First-principles data

Formula; Theory; Remark; Thermodynamic threshold (T = 0 K) [eV]
the gas-phase dissociative electron attachment e⁻ + Nb(NtBu)(OH) → Nb(OH)⁻ + NtBu; CCSD(T)//ωB97X-D3(BJ); "not checked against measurements; a ground state's spin is unsure"; 4.77
the gas-phase dissociative ionization e⁻ + CrO2(OH)(OiPr) → CrO(OH)(OiPr) + O⁺ + 2 e⁻; r2SCAN-D4//ωB97X-D3(BJ); "not checked against measurements; the double hybrid and the other functionals disagree"; 18.93